Simulation summary

Task: estimate the r2SCAN result for a near-interfacial V_O center in the Al₂O₃ (amorphous)/β-Ga₂O₃(2̄01) stack (1.1 Å into the amorphous Al2O3 from interface 1, total charge +2, reaction: H in the O vacancy + H on a nearby anion → the vacancy + H2) (remark: one path at one site in one model; the reactants have a lower arrangement; the products have a lower arrangement; not checked against measurements).
Answer: ΔE = E_final − E_initial 0.28 eV

Q: What does HISS give for near-interface oxygen vacancy in a-Al₂O₃/a-InGaZn₄O₇ (5.2 Å into the amorphous Al2O3 from interface 1, total charge +1, reaction: H in the O vacancy → the vacancy + H on a nearby anion) (remark: one path at one site in one model; the products have a lower arrangement; not checked against measurements)?
A: The ΔE = E_final − E_initial is 2.94 eV.

Q: What does HISS give for a regular B-N bond near the interface of h-BN on monolayer MoS2 (1.8 Å into the h-BN from interface 1, total charge 0, reaction: among the atoms of B-N + H2, a step that breaks H-H and forms B-H and N-H) (remark: one path at one site in one model; an end point may not be fully relaxed; may include a change elsewhere in the stack; not checked against measurements)?
A: The ΔE = E_final − E_initial is 1.24 eV.

Q: What does HSE06 give for a 2Si+1Al-backed N dangling-bond trap near Si₃N₄ on polar-face Al₀.₂₅Ga₀.₇₅N (1.2 Å into the amorphous Si3N4 from interface 1, the metal face, (0001), of Al0.25Ga0.75N against Si3N4, total charge +1, reaction: N-H + H on an anion → bare N + H2) (remark: one path at one site in one model; an end point may not be fully relaxed; the end is hardly a minimum; a lower spin state wasn't relaxed; not checked against measurements)?
A: The ΔE = E_final − E_initial is 4.94 eV.

Task: estimate the r2SCAN result for an O vacancy near the interface of amorphous HfO2 on amorphous SiO2 (0.6 Å into the amorphous HfO2 from interface 2, total charge +1, reaction: H in the O vacancy → the vacancy + H on a nearby anion) (remark: one path at one site in one model; an end point may not be fully relaxed; the end is hardly a minimum; the path dips below its start; the products have a lower arrangement; not checked against measurements).
Answer: ΔE = E_final − E_initial 1.97 eV

Q: What does RPBE give for a Si dangling bond back-bonded to three Si atoms near the Si₂N₂O/Si(001) interface (1.0 Å into the Si from interface 2, total charge 0, reaction: Si• + HF → Si-F + H) (remark: one path at one site in one model; the released atom ends up bonded, not free; not checked against measurements)?
A: The ΔE = E_final − E_initial is -0.41 eV.

Q: What does HSE06 give for a Si dangling bond (backed by two Ge and one O) near the interface of HfO2/SiO2 on Si0.75Ge0.25(001) strained to Si (0.4 Å into the Si0.75Ge0.25 from interface 4, the lower (001) face of Si0.75Ge0.25 against SiO2, total charge 0, reaction: Si-H + NH3 → Si-NH2 + H2) (remark: one path at one site in one model; the molecule starts bonded to another atom; the products have a lower arrangement; not checked against measurements)?
A: The ΔE = E_final − E_initial is 1.40 eV.

Task: estimate the HSE06 result for a Si DB with three O nearest neighbours near the Si(001)/SiO₂ interface (model #2) (2.6 Å into the amorphous SiO2 from interface 1, total charge 0, reaction: Si-H + NH3 → Si-NH2 + H2) (remark: one path at one site in one model; an end point may not be fully relaxed; not checked against measurements).
Answer: ΔE = E_final − E_initial -0.13 eV

Q: What does HISS give for a Si dangling bond (backed by one Ge, one O and one Si) near the interface of HfO2/SiO2 on Si0.5Ge0.5(001) strained to Si (0.7 Å into the Si0.5Ge0.5 from interface 1, the upper (001) face of Si0.5Ge0.5 against SiO2, total charge 0, reaction: Si• + H2O → Si-OH + H) (remark: one path at one site in one model; the molecule starts bonded to another atom; the released atom ends up bonded, not free; the products have a lower arrangement; not checked against measurements)?
A: The ΔE = E_final − E_initial is 1.42 eV.

Q: What does RPBE give for Ge dangling bond back-bonded to two Ge and one O near the GeO₂/Ge(001) interface (0.9 Å into the Ge from interface 1, total charge 0, reaction: Ge-H → bare Ge + H in a nearby bond) (remark: one path at one site in one model; not checked against measurements)?
A: The ΔE = E_final − E_initial is 1.03 eV.

Task: estimate the HISS result for near-interface oxygen vacancy in a-HfO₂/a-InGaZnO₄ (1.5 Å into the amorphous HfO2 from interface 2, total charge +2, reaction: among the atoms of H in the O vacancy + H on a nearby anion, a step that breaks Hf-O, Hf-O, Hf-O and O-H and forms Hf-O, Hf-O and O-H) (remark: one path at one site in one model; not checked against measurements).
Answer: ΔE = E_final − E_initial -0.01 eV

Task: estimate the r2SCAN+rVV10 result for an As dangling-bond centre with one As, one Ga and one In neighbour near the interface of Al₂O₃ and As-terminated In₀.₅Ga₀.₅As(001) (1.4 Å into the In0.5Ga0.5As from interface 2, the lower As-terminated (001) face of In0.5Ga0.5As against Al2O3, total charge 0, reaction: among the atoms of As• + HCl, a step that breaks As-H and forms As-H) (remark: one path at one site in one model; not checked against measurements).
Answer: ΔE = E_final − E_initial -0.12 eV

Task: estimate the HSE06 result for a near-interface N dangling bond back-bonded to three Ga atoms in Al₂O₃/GaN(0001) (1.0 Å into the GaN from interface 2, the N face, (000-1), of GaN against Al2O3, total charge +1, reaction: among the atoms of N-H + H on an anion, a step that breaks N-H, O-H, Al-O, Al-O and Al-O and forms N-H, O-Al and O-H) (remark: one path at one site in one model; the reactants have a lower arrangement; not checked against measurements).
Answer: ΔE = E_final − E_initial -0.64 eV

Q: What does HSE06 give for host-network oxygen near the interface of a-InGaZnO₄ covered by a-SiO₂ (5.6 Å into the amorphous SiO2 from interface 2, total charge +1, reaction: among the atoms of O-H, a step that breaks O-H and forms O-H) (remark: one path at one site in one model; not checked against measurements)?
A: The ΔE = E_final − E_initial is 0.47 eV.

Q: What does HISS give for an O vacancy near the interface of amorphous Al2O3 on amorphous InGaZnO4 (0.2 Å into the amorphous InGaZnO4 from interface 1, total charge 0, reaction: the O vacancy + H2 → 2 H on its cations) (remark: one path at one site in one model; not checked against measurements)?
A: The ΔE = E_final − E_initial is 0.39 eV.

Q: What does r2SCAN+rVV10 give for an O vacancy near the interface of Si4O5N2 on Si(001) (0.3 Å into the amorphous Si4O5N2 from interface 1, total charge 0, reaction: Si-Si + H2O → Si-OH + H-Si) (remark: one path at one site in one model; an end point may not be fully relaxed; the path dips below its start; the path dips below its end; not checked against measurements)?
A: The ΔE = E_final − E_initial is -0.37 eV.

Q: What does r2SCAN give for a Ga dangling bond (two As and one O neighbours) near the interface of Al₂O₃ on Ga-terminated GaAs(001) (0.8 Å into the GaAs from interface 1, the upper cation-terminated (001) face of GaAs against Al2O3, total charge 0, reaction: Ga• + H2O → Ga-OH + H) (remark: one path at one site in one model; the released atom ends up bonded, not free; an end point may not be fully relaxed; the path dips below its start; the products have a lower arrangement; not checked against measurements)?
A: The ΔE = E_final − E_initial is 0.31 eV.

Task: estimate the r2SCAN result for a Si dangling bond (backed by two C and one N) near the interface of nitrided SiO2 on 4H-SiC(11-20) (0.6 Å into the 4H-SiC from interface 1, total charge 0, reaction: Si• + HCl → Si-Cl + H) (remark: one path at one site in one model; the start is hardly a minimum; the reactants have a lower arrangement; the products have a lower arrangement; not checked against measurements).
Answer: ΔE = E_final − E_initial -0.44 eV

Q: What does r2SCAN give for near-interface regular In–O bond, a-Al₂O₃ on a-In₃GaZn₂O₈ (3.3 Å into the amorphous In3GaZn2O8 from interface 2, total charge 0, reaction: among the atoms of In-O + HF, a step that breaks Zn-O and O-H and forms Zn-O, Zn-O and O-H) (remark: one path at one site in one model; not checked against measurements)?
A: The ΔE = E_final − E_initial is -0.34 eV.

Task: estimate the r2SCAN result for the •Ga≡N3 defect near the interface of SiO₂ on polar-face GaN (0.7 Å into the GaN from interface 1, the Ga face, (0001), of GaN against SiO2, total charge 0, reaction: Ga-H + H′2 → Ga-H′ + HH′) (remark: one path at one site in one model; an end point may not be fully relaxed; the path dips below its end; not checked against measurements).
Answer: ΔE = E_final − E_initial -0.44 eV

Task: estimate the HSE06 result for a trivalent silicon defect bonded to three Si atoms near the interface of HfO₂/SiO₂ on Si(001) (0.6 Å into the Si from interface 4, the lower (001) face of Si against SiO2, total charge 0, reaction: Si-H + H2O → Si-OH + H2) (remark: one path at one site in one model; an end point may not be fully relaxed; the path dips below its start; the products have a lower arrangement; not checked against measurements).
Answer: ΔE = E_final − E_initial -0.06 eV

Q: What does r2SCAN+rVV10 give for near-interface oxygen vacancy in a-HfO₂/a-In₂O₃ (1.0 Å into the amorphous HfO2 from interface 1, total charge 0, reaction: the O vacancy + H2 → 2 H on its cations) (remark: one path at one site in one model; an end point may not be fully relaxed; may include a change elsewhere in the stack; the path dips below its end; not checked against measurements)?
A: The ΔE = E_final − E_initial is -1.11 eV.

Q: What does HISS give for a Si dangling bond (backed by two Si and one O) near the interface of SiO2 on Si0.75Ge0.25(001) strained to Si (0.7 Å into the Si0.75Ge0.25 from interface 2, total charge +1, reaction: among the atoms of Si-H + H on an anion, a step that breaks O-H and forms H-H) (remark: one path at one site in one model; the H2 is bound to the site; the same calculation in HSE06 missed its lab check)?
A: The ΔE = E_final − E_initial is 0.18 eV.

Task: estimate the RPBE result for a Si dangling bond back-bonded to three Si atoms near the HfO₂/Si(001) interface (0.7 Å into the Si from interface 2, the lower (001) face of Si against HfO2, total charge 0, reaction: Si• + NH3 → Si-NH2 + H) (remark: one path at one site in one model; the released atom ends up bonded, not free; not checked against measurements).
Answer: ΔE = E_final − E_initial -0.08 eV